Calculated properties

At the PBEsol+DMFT level, WRhCoCu [F-43m] shows a largest local d moment surviving at long times in the paramagnet of 0.462 Bohr magnetons, a largest instantaneous d-shell moment m_inst of 1.512 Bohr magnetons and a m*/m_band of 1.421.
At the PBEsol+DMFT level, Sr₃Fe₂SnO₉ [P3̄m1, #164] shows a largest local d moment surviving at long times in the paramagnet of 3.761 Bohr magnetons and a largest instantaneous d-shell moment m_inst of 3.921 Bohr magnetons.
At the PBEsol+DMFT level, C40 TiSi2 [P6222] (at 3 GPa) shows a largest local d moment surviving at long times in the paramagnet of 0.113 Bohr magnetons, a largest instantaneous d-shell moment m_inst of 1.637 Bohr magnetons and a m*/m_band of 1.093.
At the PBEsol+DMFT level, YNiS₃ [Pnma, #62] shows a largest local d moment surviving at long times in the paramagnet of 0.116 Bohr magnetons, a largest instantaneous d-shell moment m_inst of 1.012 Bohr magnetons and a m*/m_band of 1.174.
According to PBEsol+DMFT, MnFeZn₄ [Immm, #71] ([100], [001] shear strain component = +2.25%) has a largest local d moment surviving at long times in the paramagnet of 3.072 Bohr magnetons and a largest instantaneous d-shell moment m_inst of 3.281 Bohr magnetons.
According to PBEsol+DMFT, 3R-molybdenum disulfide [R3m, #160] ([11̄00], [0001] shear strain component = +4.5%) has a largest local d moment surviving at long times in the paramagnet of 0.000 Bohr magnetons and a largest instantaneous d-shell moment m_inst of 1.719 Bohr magnetons.
According to PBEsol+DMFT, NbW [P4/mmm, #123] has a largest local d moment surviving at long times in the paramagnet of 0.082 Bohr magnetons, a largest instantaneous d-shell moment m_inst of 1.720 Bohr magnetons and a m*/m_band of 1.049.
At the PBEsol+DMFT level, CoPt [P3̄m1, #164] shows a largest local d moment surviving at long times in the paramagnet of 1.223 Bohr magnetons, a largest instantaneous d-shell moment m_inst of 1.775 Bohr magnetons and a m*/m_band of 2.631.
According to PBEsol+DMFT, FePt₂Zn [P4/mmm, #123] (biaxially strained by +2.4% in the (001) plane) has a largest local d moment surviving at long times in the paramagnet of 2.783 Bohr magnetons and a largest instantaneous d-shell moment m_inst of 2.942 Bohr magnetons.
According to PBEsol+DMFT, Rh2O3(II)-type ferric oxide [Pbcn, #60] (uniaxially strained by +1% along [100]) has a largest local d moment surviving at long times in the paramagnet of 4.721 Bohr magnetons and a largest instantaneous d-shell moment m_inst of 4.746 Bohr magnetons.
At the PBEsol+DMFT level, VFeCoGa [F4̄3m, #216] shows a largest local d moment surviving at long times in the paramagnet of 0.564 Bohr magnetons, a largest instantaneous d-shell moment m_inst of 1.779 Bohr magnetons and a m*/m_band of 1.783.
According to PBEsol+DMFT, La₂FeZnO₆ [R3̄, #148] has a largest local d moment surviving at long times in the paramagnet of 3.802 Bohr magnetons and a largest instantaneous d-shell moment m_inst of 3.954 Bohr magnetons.
At the PBEsol+DMFT level, MnCrP₂ [P6₃/mmc, #194] (keeping the MnWP₂ lattice) shows a largest local d moment surviving at long times in the paramagnet of 1.895 Bohr magnetons, a largest instantaneous d-shell moment m_inst of 2.558 Bohr magnetons and a m*/m_band of 3.775.
According to PBEsol+DMFT, Cr₂S₃Se [P3m1, #156] has a largest local d moment surviving at long times in the paramagnet of 0.132 Bohr magnetons and a largest instantaneous d-shell moment m_inst of 1.952 Bohr magnetons.
According to PBEsol+DMFT, FeCoNi₂ [I4/mmm, #139] (biaxially strained by +1.2% in the (001) plane) has a largest local d moment surviving at long times in the paramagnet of 2.368 Bohr magnetons and a largest instantaneous d-shell moment m_inst of 2.658 Bohr magnetons.
At the PBEsol+DMFT level, HfVSb [I4/mmm, #139] (biaxially strained by -0.5% in the (110) plane) shows a largest local d moment surviving at long times in the paramagnet of 0.238 Bohr magnetons, a largest instantaneous d-shell moment m_inst of 1.844 Bohr magnetons and a m*/m_band of 1.220.
According to PBEsol+DMFT, Hf₃Pd₂Ni₂P₄ [Pm, #6] has a largest local d moment surviving at long times in the paramagnet of 0.015 Bohr magnetons, a largest instantaneous d-shell moment m_inst of 0.995 Bohr magnetons and a m*/m_band of 1.074.
At the PBEsol+DMFT level, PdC₂O₄ [P2₁/c, #14] (keeping the NiC₂O₄ lattice) shows a largest local d moment surviving at long times in the paramagnet of 1.585 Bohr magnetons and a largest instantaneous d-shell moment m_inst of 1.695 Bohr magnetons.
According to PBEsol+DMFT, VPt3Se6Te2 [P3m1] (-2% uniaxial strain along [11-20]) has a largest local d moment surviving at long times in the paramagnet of 2.039 Bohr magnetons and a largest instantaneous d-shell moment m_inst of 2.475 Bohr magnetons.
According to PBEsol+DMFT, Ta3NbW2C3 [P3m1] (P3m1 order with 25% unlike pairs) has a largest local d moment surviving at long times in the paramagnet of 0.067 Bohr magnetons, a largest instantaneous d-shell moment m_inst of 1.683 Bohr magnetons and a m*/m_band of 1.014.
According to PBEsol+DMFT, GeTiSe₃ [R3̄, #148] (at a pressure of 4.5 GPa) has a largest local d moment surviving at long times in the paramagnet of 0.355 Bohr magnetons, a largest instantaneous d-shell moment m_inst of 1.555 Bohr magnetons and a m*/m_band of 1.379.
At the PBEsol+DMFT level, Mg₂CrTaN₄ [P2/m, #10] (ε = +1.5% along [100], all other strain components zero) shows a largest local d moment surviving at long times in the paramagnet of 2.859 Bohr magnetons and a largest instantaneous d-shell moment m_inst of 3.080 Bohr magnetons.
At the PBEsol+DMFT level, RbMoTeO₆ [P3̄1c, #163] shows a largest local d moment surviving at long times in the paramagnet of 0.403 Bohr magnetons, a largest instantaneous d-shell moment m_inst of 1.595 Bohr magnetons and a m*/m_band of 1.666.
At the PBEsol+DMFT level, MnCo₃ [P6̄m2, #187] (keeping the WCo₃ lattice) shows a largest local d moment surviving at long times in the paramagnet of 3.018 Bohr magnetons and a largest instantaneous d-shell moment m_inst of 3.348 Bohr magnetons.
According to PBEsol+DMFT, Cu₂ZnTiS₂Se₂ [C2, #5] has a largest local d moment surviving at long times in the paramagnet of 0.036 Bohr magnetons and a largest instantaneous d-shell moment m_inst of 1.484 Bohr magnetons.
At the PBEsol+DMFT level, Mn₃Ir₄Ga [Pmmm, #47] (biaxially strained by -1.6% in the (001) plane) shows a largest local d moment surviving at long times in the paramagnet of 2.742 Bohr magnetons and a largest instantaneous d-shell moment m_inst of 3.127 Bohr magnetons.
At the PBEsol+DMFT level, MgCdCu₄O₆ [Pmm2, #25] shows a largest local d moment surviving at long times in the paramagnet of 0.844 Bohr magnetons and a largest instantaneous d-shell moment m_inst of 0.940 Bohr magnetons.
According to PBEsol+DMFT, Sr2Cu2CoO2Se2 [I4/mmm] has a largest local d moment surviving at long times in the paramagnet of 2.831 Bohr magnetons and a largest instantaneous d-shell moment m_inst of 2.874 Bohr magnetons.
At the PBEsol+DMFT level, Ru₅Pt₄ [I4/mmm, #139] (uniaxially strained by +1% along [110]) shows a largest local d moment surviving at long times in the paramagnet of 0.158 Bohr magnetons, a largest instantaneous d-shell moment m_inst of 1.597 Bohr magnetons and a m*/m_band of 1.174.
According to PBEsol+DMFT, Ta3Ir4Co [P4/mmm] (on the lattice of Ta3Ir4Al) has a largest local d moment surviving at long times in the paramagnet of 1.447 Bohr magnetons, a largest instantaneous d-shell moment m_inst of 1.874 Bohr magnetons and a m*/m_band of 2.158.
At the PBEsol+DMFT level, Mn₂PtNi₉ [P4/mmm, #123] shows a largest local d moment surviving at long times in the paramagnet of 3.407 Bohr magnetons and a largest instantaneous d-shell moment m_inst of 3.594 Bohr magnetons.
According to PBEsol+DMFT, Sr₃RuO₆ [C2/m, #12] has a largest local d moment surviving at long times in the paramagnet of 1.469 Bohr magnetons, a largest instantaneous d-shell moment m_inst of 2.118 Bohr magnetons and a m*/m_band of 2.369.